Simulation summary

* monoclinic ordered MgGa1.5Al0.5O4 (C2/m), neutral O vacancy (next to 2 Ga and 2 Mg), 28 atoms/cell: DFT-HSE06 calculated largest energy gap near the Fermi level 2.685 eV, calculated energy gap between occupied and unoccupied states 2.685 eV